First-principles data

Crystal & Space group & Case & Method & Remark & net magnetization [μB per atom] & measured \\
\hline
PbRuO$_{3}$ & No. 221 & at p = 2.5 GPa & HSE06 hybrid DFT & - & 0.40 & - \\
CrVO4-type iron(III) vanadate & - & strained +1.5% in shear between [001] and [010] & DFT (PBE) & not the ground state & 0.83 & - \\
VMn2Sn & Fm-3m & - & WC & doubtful & 0.25 & - \\
ferrosoferric oxide & No. 227 & - & DFT-LDA & - & 0.86 & saturation moment per atom 0.586 μB (inverse spinel, low temperature) \\
ErSb & Fm-3m & on the lattice of ErAs & DFT (PBEsol) & doubtful: the run may have ended in a false, metastable or unconverged electronic or spin state & 1.32 & - \\
TiFe$_{2}$Co$_{2}$Ni$_{7}$ & No. 115 & cell parameters taken from MnFe$_{2}$Co$_{2}$Ni$_{7}$ & DFT (PBE) & doubtful & 0.97 & - \\
nickel(II) chromate & No. 63 & - & DFT (PBEsol) & - & 0.33 & - \\
trinickel aluminide & No. 225 & cell parameters taken from Ni$_{3}$Sn & LAK & - & 0.28 & unstrained Ni3Al (L12, Pm-3m): saturation moment per atom 0.0575 μB \\
manganese gallium nitride & No. 221 & (001) biaxial strain, ε = -0.8% & DFT (PBEsol) & - & 0.56 & - \\
VSnS$_{2}$Se$_{2}$ & No. 156 & (0001) biaxial strain, ε = -0.8% & PBE+D3(BJ) & - & 0.17 & - \\
ordered Na$_{0.5}$Li$_{0.5}$VSe$_{2}$ & No. 10 & [001] axis strained by +1.5%, remaining dimensions unchanged & DFT (PBEsol) & - & 0.50 & - \\
Fe4MnNi2 & R-3m & - & WC & - & 1.88 & - \\